r²SCAN gives a neutral Si vacancy in SrSiO3 [Pm-3m] (40-atom cell) (remark: doubtful: the moment doesn't fit the electron count, so bands are partly filled on this k-mesh) a calculated largest spacing between adjacent energy levels near the Fermi level of 5.125 eV and a calculated E_gap (HOMO-LUMO) of 0.000 eV. GGA-PBE predicts that the (100) face of Al2BN3 [Cmc21] (13.4 Å slab) has an electron affinity χ of 2.05 eV. GGA-PBEsol gives the (11-20) face of wurtzite zinc sulfide [P63mc] (9.5 Å slab) a specific surface energy of 0.48 J/m2. WC gives the Sc_{Zr} defect in ZrNbSi2 [Pmc21] (dopant: Sc, 25%) a D(E) averaged from about 0.4 eV below to about 0.4 eV above EF of 0.451 states/eV per atom. PW91 predicts that the (100) surface of KAlF4 [I-4m2] (18.3 Å film) has an ionization potential (IP) of 8.83 eV. PET-MAD-S 1.6 (machine-learned potential) gives Si8GeCSn6 [Amm2] an atomic volume of 23.6 A^3/atom. GGA-PBE predicts that the (101) face of L10 NiFe [P4/mmm] (12.1 Å slab) has a D(E) averaged from about 0.2 eV below to about 0.2 eV above EF of 0.790 states/eV per atom, a DOS spin polarization near EF of -48.46 % and a largest on-site spin moment of 2.740 μ_B. revPBE gives the (111) face of Mg3Sc [Pm-3m] (7.8 Å slab) (remark: doubtful: it includes the strain energy of another functional's geometry) a specific surface energy of 0.83 J/m2.